Computed values

We ran r2SCAN on La5Pd2Ga3 in Cmcm and found that its E_f is -0.7 eV/atom.
We ran r2SCAN on Ni2ScO4 in I41/a and found that its E_f is -2.1 eV/atom.
We ran r²SCAN+rVV10 on RbCu4Se3 in P4/mmm and found that its E_f is -0.5 eV/atom.
We ran r²SCAN+rVV10 on intermetallic NiAu3 in P4/mmm, tetragonal and found that its E_f is 0.1 eV/atom.
We ran r2SCAN on aluminum vanadium oxide (AlVO3) in R-3, rhombohedral and found that its E_f is -2.9 eV/atom.
When Sr2Pd3As3 in Immm is calculated with r2SCAN, the E_f is -1.0 eV/atom.
We ran r2SCAN on YRh2B2C in I4/mmm and found that its E_f is -0.7 eV/atom.
We ran r²SCAN+U on Zn2Ge3O8 in P6_3mc, hexagonal and found that its E_f is -1.8 eV/atom.
We ran r²SCAN+rVV10 on Cd4TeS3 in P-43m and found that its E_f is -0.7 eV/atom.
When Y3CuO in Cmcm is calculated with r2SCAN, the E_f is -1.3 eV/atom.
When C14 TiZn2 in P63/mmc is calculated with r2SCAN, the E_f is -0.3 eV/atom.
We ran r2SCAN on cesium manganese hydride (CsMnH3) in P6_3/mmc, hexagonal and found that its E_f is -0.2 eV/atom.
We ran r2SCAN on half-Heusler TiCoSb and found that its E_f is -0.7 eV/atom.
We ran r2SCAN on Ta2MnB2 in P4/mbm and found that its E_f is -0.7 eV/atom.
When defect chalcopyrite ZnGa2Te4 in I-4 is calculated with r2SCAN, the E_f is -0.5 eV/atom.
When CoSb2O4 in P42/mbc is calculated with r2SCAN, the E_f is -1.3 eV/atom.